Computed values

Crystal  Space group  Theory  Magnetization M [Bohr magnetons per atom]
CuSO4·H2O  P-1  DFT (r2SCAN)  0.00
CaCuSi4O10  P4/ncc  DFT (r2SCAN)  0.06